Computed values

clean (100)-oriented TiN surface, full inhibitor layer of hexanethiol (bound by HexSH → C6H13S* + ½ H2), 1.78 nm² cell, 5.6 molecules per nm²; r2SCAN+rVV10; mean S–Ti bond distance between adsorbate and surface 2.61 Å; mean charge of a molecule's largest adsorbed fragment from Bader analysis -0.52 e; Δμ$_z$ of the cell relative to the uninhibited surface, with z along the outward normal and positive meaning positive end outward -0.89 e Å